Computed values

| compound | symmetry | system | functional | remark | result |
|---|---|---|---|---|---|
| the gas-phase reaction AlH2I → AlH2 + I | - | - | a collision-limit estimate on r2SCAN-D4//PBE0-D3(BJ) with Lindemann falloff | not checked against measurements | decadic logarithm of the maximum rate coefficient in s⁻¹ at 300 °C in 100 Pa of N2 -19.0 |
| α-Al2O3 | R-3c, no. 167 | missing oxygen atom neighboring hydrogen at an interstitial site, defect charge -1, C1 point symmetry | RPBE at r2SCAN's lattice | - | length of the shortest H–Al bond at the defect center 1.547 Å |
| AlCl3 on α-cristobalite SiO2(101) with 2.4 trimethylsiloxy and 2.4 OH groups per nm² | - | 0.61 intact molecules per nm² | r2SCAN+rVV10 | distant slab atoms move, so it may depend on the cell's size; one of several forms of this termination | shortest Al(adsorbate)-O(surface) bond length 1.89 Å; shortest donor-H-to-acceptor distance in O-H···Cl hydrogen bonds from the surface 2.52 Å; maximum change in Al–Cl bond length upon adsorption 0.056 Å |
| gas-phase reaction Al(allyl)Me2 → AlMe2 + allyl | - | - | ωB97M(2)//PBE0-D3(BJ) | not checked against measurements | bond dissociation enthalpy at 298 K 293.5 kJ/mol |
| gaseous As(OH)2 | - | name: dihydroxoarsenic | PBE0-D3(BJ)//ωB97X-D3(BJ) | not checked against measurements | vertical ionization energy 7.88 eV; ionization energy (adiabatic) 7.56 eV; electron affinity (vertical) 0.17 eV; adiabatic electron affinity EA_ad 0.70 eV; first VDE of the corresponding monoanion 0.94 eV |
| the reaction Ta((CH3)3CN)(N(CH3)2)2(NH3)* → Ta((CH3)3CN)(HN(CH3)2)(N(CH3)2)(NH2)* on N-terminated ε-TaN(10-11) | - | - | rev-vdW-DF2 | this method missed its lab check | energy barrier for the surface reaction from the adsorbed initial state 0.79 eV |
| Ag | Fm-3m, no. 225 | under uniaxial tension along [110], all other stress components relaxed | PBEsol | - | true stress σ at a tensile strain of 1% 0.85 GPa; true stress σ at a tensile strain of 2.5% 1.85 GPa; true stress σ at a tensile strain of 5% 2.91 GPa; true stress σ at a tensile strain of 6.2% 3.12 GPa; true stress σ at a tensile strain of 7.5% 3.23 GPa; true stress σ at a tensile strain of 8.8% 3.15 GPa |
| InGaZnO4 | P2/m, no. 10 | native gallium interstitial, ordered-cation model, N↑ − N↓ equivalent to 1 μB at q = +2 and 0 μB at q = +1, q = +1 not in its lowest-energy configuration but a metastable one | r2SCAN | one charge is never the lowest (negative U); the same atoms are lower as another defect; from an extrapolated curve; such barriers missed their lab check, and real ones can be far lower | Marcus barrier height for electron trapping at the defect with charge +2 0.11 eV; Marcus-theory energy barrier to hole capture, initial charge +1 0.68 eV |
| formation of Rh(CO)2* and SiH3Cl* from RhCl(CO)2* and SiH3* on the Si-terminated (011) facet of MnP-type RhSi (b < a < c setting) | - | - | optB88-vdW//rev-vdW-DF2 | the same calculation in rev-vdW-DF2 missed its lab check; further bonds break past the saddle | ETS − EIS, with the reactants adsorbed separately as the initial state 0.92 eV |
| rutile TiO2 | - | (111) film at +3% biaxial strain, space group Cc, the ideal rutile cell's axes a ≤ b | LDA | not checked against measurements | unit-cell dimension a 4.648 Å; b-axis length 4.648 Å; lattice parameter c 2.917 Å; V/Z 31.47 Å³; largest departure of a unit-cell angle from 90° 1.9 ° |
| the reaction Al(CH3CH(CH2)CH3)2* + RuCl2(CO)3* → Al(CH3CH(CH2)CH3)2Cl* + RuCl(CO)3* on Al-terminated RuAl(100) | - | - | r2SCAN+rVV10//rev-vdW-DF2 | this method puts whole depositions too far uphill | reaction energy with each species adsorbed separately -1.31 eV |
| polar orthorhombic (Pca21) ZrO2 | - | (001) film at +2% biaxial strain, uniform polarization reversal with oxygen crossing the cation planes, through Pbcm | PBEsol | the same calculation in r2SCAN+rVV10 missed its lab check; real films switch at far lower fields | forward-switching intrinsic Ec, from the steepest gradient of the energy–polarization path 13.9 MV/cm; intrinsic coercive field for backward switching, from the steepest slope of the energy path 13.9 MV/cm |